Computed values

Calculations on LaTa6Sn6 (space group P6/mmm, No. 191) with HISS yield an average DOS within approximately ±0.4 eV of the Fermi level of 0.237 states/eV per atom.